The etch step (*O)SiF3 + HF(g) + NH3(g) → *OH + NH3(g) + SiF4(g) (HF breaking the last Si-O back bond, with NH3 as the proton's relay; once the site has reacted with 1 HF) on SiO2 (amorphous, F coverage 4.1 nm⁻²) (at the Si atom initially coordinated to three F at 1.56, 1.57 and 1.57 Å and one O at 1.61 Å, breaking the 1.61 Å bond, 1.45 nm² supercell) was studied in r2SCAN+rVV10 (remark: one patch of a glass that a learned potential made; one site of one small amorphous model; the surface is metastable, as it has a lower form), where its length of the newly formed O–H bond in the product equals 0.96 Å.